Simulation summary

Calculations on a Zr_Si-K_i pair in low quartz (silica) (charge 0, spin 1/2, about C1 symmetry, nucleus: Si with 4 O at 1.58 to 1.63 Å, 3.23 Å from the atom with the most spin) with DD-PBE0 on HSE06 geometries (remark: this charge is never the stable one) yield a ∫(ρ↑ − ρ↓) dV over the atom's Voronoi cell of 0.003 electrons.

Calculations on an In atom (with a share of the trapped electrons; neighbours O at 2.12, 2.19, 2.25 and 2.57 Å; nearest metal In at 2.81 Å; 5.16 Å from the defect) at interstitial H (charge -1; as a hydroxyl; nearest metals Ga at 2.4 Å, In at 2.6 Å, Ga at 2.8 Å, In at 3.0 Å and In at 3.1 Å) in non-crystalline In-Ga oxide of metal composition In:Ga = 2:1 with HSE06 on r2SCAN geometries (remark: such values missed their lab check, which had only other elements; a learned potential made the glass; metals trap two of the electrons, and in HSE06 such forms are almost never as stable as charge +1) yield a ¹¹⁵In nuclear quadrupole coupling constant (C_Q) of -438 MHz and an EFG asymmetry parameter η of 0.25.

With DFT (r2SCAN), we obtain for an O atom (neighbours Ga at 1.85 Å (which has 4 O), In at 2.09 Å (5 O), In at 2.17 Å (5 O); 2.74 Å from the defect) at an O vacancy with one H 3.4 Å away (charge -1; as H on metal; the missing O was bonded to 2 In, 1 Ga and 1 Zn; the metals nearest to the vacant site are In at 1.5 Å, In at 1.8 Å, In at 2.6 Å, In at 2.8 Å and Ga at 3.4 Å) in amorphous indium gallium zinc oxide with an atomic ratio of In:Ga:Zn = 2:3:1 (remark: such values missed their lab check; a learned potential made the glass; metals trap two of the electrons, and in HSE06 such forms are almost never as stable as charge +1) a ¹⁷O QCC (C_Q) of 5.77 MHz and an EFG asymmetry parameter η of 0.25.

With hybrid DFT (HSE06), we obtain for Nb on Zr's site next to Si on Zr's site in monoclinic ZrO2 (space group P21/c) (charge -1, spin 1, about C1 symmetry, nucleus: O with 3 Zr at 2.15 to 2.22 Å and 1 Nb at 2.30 Å, 2.3 Å from the atom with the most spin) a local p-channel spin population (PAW-sphere projection) of 0.003 electrons.

With DD-PBE0 + transition-state theory with r2SCAN prefactors, we obtain for interstitial F in non-crystalline In2O3 (site average) (remark: a learned potential made the glass; not checked against measurements; a lower hop is often missed; one hop doesn't show how mobile it is) a decimal logarithm of the per-second rate for F hopping to another site over the lowest barrier, charge -1, at 100 °C of -0.4, a decimal logarithm of the per-second rate for F hopping to another site over the lowest barrier, charge -1, at 250 °C of 3.4 and a decimal logarithm of the per-second rate for F hopping to another site over the lowest barrier, charge -1, at 400 °C of 5.4.

Calculations on a Zr_Al-N_i pair in aluminum nitride (AlN) (charge 0, atom: N with 1 N at 1.48 Å, 2 Al at 1.78 to 1.91 Å and 1 Zr at 2.08 Å, part of the defect) with r2SCAN ΔSCF (remark: such values missed their lab check) yield a N 1s core-level shift relative to the perfect crystal of 0.16 eV, an initial-state contribution to the N 1s core-level shift relative to the perfect crystal of 0.27 eV and a final-state contribution to the N 1s core-level shift relative to the perfect crystal of -0.11 eV.

With optB88-vdW//rev-vdW-DF2, we obtain for the reaction HCl* → Cl* + H* on Ru/Si-terminated CsCl-type RuSi(110) precovered with 3.1 Cl per nm² (0.97 nm² surface supercell) (remark: the same calculation in rev-vdW-DF2 missed its lab check on clean surfaces' barriers; any barrier to entering the layer is left out) an ETS relative to the gas-phase reactant of -0.17 eV.

Calculations on one N2 molecule in amorphous GeSe with transition-state theory on PBE0-D3(BJ) on r2SCAN+rVV10 geometries (remark: not checked against measurements; a learned potential made the glass; uncertain by an order of magnitude or more; a real film may be far more permeable; in some cells a lower path may be missing, or the top is approximate, as no saddle converged, or the barrier is only a lower bound for its path) yield a log10 permeability in mol/(m s Pa) at 25 °C (dilute-gas limit, median of 5 cells) of -39.8, a log10 permeability in mol/(m s Pa) at 200 °C (dilute-gas limit, median of 5 cells) of -30.7 and a log10 permeability in mol/(m s Pa) at 400 °C (dilute-gas limit, median of 5 cells) of -26.0.

Calculations on gaseous Hf(SiCl3)(NMe2)3⁺ (doublet, rearranged, cation of: tris(dimethylamido)(trichlorosilyl)hafnium) with ωB97X-D3(BJ) yield an interatomic distance d(Hf-Si) of 2.670 Å and a smallest Hf–N separation of 1.979 Å.

Calculations on gaseous HSCH2CH2SH (name: 1,2-ethanedithiol) with binary-encounter-Bethe (BEB) theory on G0W0 levels//ωB97X-D3(BJ) (remark: not checked against measurements) yield a total ionization cross section at an incident electron energy of 70 eV of 14.1 Å², a total ionization cross section at an incident electron energy of 100 eV of 13.4 Å², a total ionization cross section at an incident electron energy of 200 eV of 10.2 Å², a total ionization cross section at an incident electron energy of 500 eV of 5.75 Å² and a total ionization cross section at an incident electron energy of 1000 eV of 3.43 Å².

With DFT (r2SCAN), we obtain for an In atom (bonded to 6 O; 3.83 Å from the defect) at interstitial H (charge -1; as H on metal; nearest metals In at 1.7 Å, In at 2.3 Å, Ga at 3.0 Å, In at 3.1 Å and Ga at 3.1 Å) in amorphous In-Ga oxide (In:Ga = 1:2) (remark: such values missed their lab check, which had only other elements; a learned potential made the glass; usually not the lowest form at this charge) a ¹¹⁵In nuclear quadrupole coupling constant (C_Q) of -254 MHz and an EFG asymmetry parameter η of 0.22.

With r2SCAN ΔSCF on r2SCAN+rVV10 geometries, we obtain for an N atom (in F2N; bonded to 2 F, and to Ge of the surface) of reacted NF3 (split into F2N (on Ge) and F (on Ge)) on (2×1)-reconstructed Ge(100) surface with one Ge–OH and one Ge–H per dimer, all Ge–OH on the same side of the row (0.78 nm⁻² coverage) (remark: not checked against measurements; other products may be lower) an initial-state contribution to the N 1s core-level shift relative to N bonded to 3 F in gas-phase NF3 of -3.52 eV.